Computed values

pristine (100) surface of TiN, reaction Hf(NMe2)4 → C8H23HfN4* + H* (by C-H scission, on the surface's metal atoms; Hf(NMe2)4 = tetrakis(dimethylamido)hafnium) at a full inhibitor layer of 3-hexyne (bound by hexyne → C6H9* + ½ H2; 2.8 per nm²), surface cell area 1.78 nm², p = 10 Pa by transition-state theory on rev-vdW-DF2//r2SCAN+rVV10 (remark: not checked against measurements; from a constrained structure, not a true saddle; with estimated vibrations) → log10 of the probability of reaction per gas-surface collision at 250 °C -22.5